When TaPt5Zn4 in P4/mmm is calculated with r²SCAN, the per-atom electron population of the occupied Ta(5d) states is 4.0, the EF-referenced center of mass of the occupied Ta 5d partial DOS is -2.99 eV, the per-atom electron population of the occupied Pt(5d) states is 9.2, the EF-referenced center of mass of the occupied Pt 5d partial DOS is -3.67 eV, the per-atom electron population of the occupied Zn(3d) states is 10 and the EF-referenced center of mass of the occupied Zn 3d partial DOS is -7.47 eV.
We ran r2SCAN+U on USiO4 in I41/amd and found that its per-atom electron population of the occupied O(2p) states is 4.9 and its mean energy of the filled oxygen 2p states measured from the valence band edge is -4.31 eV.
When AlIn3Y6 in P2_1/m, no. 11 is calculated with r²SCAN, the per-atom electron population of the occupied Y(4d) states is 2.1, the EF-referenced center of mass of the occupied Y 4d partial DOS is -1.57 eV, the per-atom electron population of the occupied In(5s) states is 1.2, the EF-referenced center of mass of the occupied In 5s partial DOS is -5.79 eV, the per-atom electron population of the occupied In(5p) states is 2.3 and the EF-referenced center of mass of the occupied In 5p partial DOS is -1.92 eV.
We ran r²SCAN on AuHfZn2 in Cmcm, no. 63 and found that its per-atom electron population of the occupied Hf(5d) states is 3.5, its EF-referenced center of mass of the occupied Hf 5d partial DOS is -2.14 eV, its per-atom electron population of the occupied Au(5d) states is 9.6, its EF-referenced center of mass of the occupied Au 5d partial DOS is -5.34 eV, its per-atom electron population of the occupied Zn(3d) states is 9.9 and its EF-referenced center of mass of the occupied Zn 3d partial DOS is -7.43 eV.
We ran r²SCAN on Ag2Mg9Y3 in Immm, no. 71 and found that its per-atom electron population of the occupied Y(4d) states is 2.6, its EF-referenced center of mass of the occupied Y 4d partial DOS is -1.17 eV, its per-atom electron population of the occupied Ag(4d) states is 9.8 and its EF-referenced center of mass of the occupied Ag 4d partial DOS is -5.22 eV.
When AlPd3Zn3 in R-3m, no. 166 is calculated with r²SCAN, the per-atom electron population of the occupied Pd(4d) states is 9.5, the EF-referenced center of mass of the occupied Pd 4d partial DOS is -3.78 eV, the per-atom electron population of the occupied Zn(3d) states is 10, the EF-referenced center of mass of the occupied Zn 3d partial DOS is -7.61 eV, the per-atom electron population of the occupied Al(3p) states is 2.5 and the EF-referenced center of mass of the occupied Al 3p partial DOS is -3.70 eV.
When S6Ti3V in R-3, no. 148 is calculated with r²SCAN, the per-atom electron population of the occupied Ti(3d) states is 2.7, the EF-referenced center of mass of the occupied Ti 3d partial DOS is -3.29 eV, the per-atom electron population of the occupied V(3d) states is 3.8, the EF-referenced center of mass of the occupied V 3d partial DOS is -2.05 eV, the per-atom electron population of the occupied S(3p) states is 4.6 and the EF-referenced center of mass of the occupied S 3p partial DOS is -4.07 eV.
When Ba2ClF2I in P4mm, no. 99 is calculated with r2SCAN+rVV10, the per-atom electron population of the occupied Ba(5p) states is 6.0, the mean energy of the filled barium 5p states measured from the valence band edge is -10.75 eV, the per-atom electron population of the occupied I(5p) states is 5.7, the mean energy of the filled iodine 5p states measured from the valence band edge is -0.65 eV, the per-atom electron population of the occupied Cl(3p) states is 5.8 and the mean energy of the filled chlorine 3p states measured from the valence band edge is -1.29 eV.
When Mn2O24P6SnTi3 in R3, no. 146 is calculated with r2SCAN+U, the per-atom electron population of the occupied Sn(5p) states is 0.9, the mean energy of the filled tin 5p states measured from the valence band edge is -8.54 eV, the per-atom electron population of the occupied P(3p) states is 1.0, the mean energy of the filled phosphorus 3p states measured from the valence band edge is -7.78 eV, the per-atom electron population of the occupied O(2p) states is 5.0 and the mean energy of the filled oxygen 2p states measured from the valence band edge is -5.52 eV.
We ran r²SCAN on B6CrMg2 in Pbam, no. 55 and found that its per-atom electron population of the occupied Cr(3d) states is 4.9, its EF-referenced center of mass of the occupied Cr 3d partial DOS is -2.83 eV, its per-atom electron population of the occupied B(2p) states is 2.8 and its EF-referenced center of mass of the occupied B 2p partial DOS is -4.31 eV.
We ran r²SCAN on HfTiZnZr in P4mm, no. 99 and found that its per-atom electron population of the occupied Hf(5d) states is 3.1, its EF-referenced center of mass of the occupied Hf 5d partial DOS is -1.52 eV, its per-atom electron population of the occupied Zr(4d) states is 3.3, its EF-referenced center of mass of the occupied Zr 4d partial DOS is -1.49 eV, its per-atom electron population of the occupied Ti(3d) states is 3.0 and its EF-referenced center of mass of the occupied Ti 3d partial DOS is -1.35 eV.
We ran r2SCAN+rVV10 on C8H5F in P2_1/c, no. 14 and found that its per-atom electron population of the occupied C(2p) states is 2.8, its mean energy of the filled carbon 2p states measured from the valence band edge is -4.39 eV, its per-atom electron population of the occupied H(1s) states is 0.7, its mean energy of the filled hydrogen 1s states measured from the valence band edge is -6.17 eV, its per-atom electron population of the occupied F(2p) states is 5.3 and its mean energy of the filled fluorine 2p states measured from the valence band edge is -5.92 eV.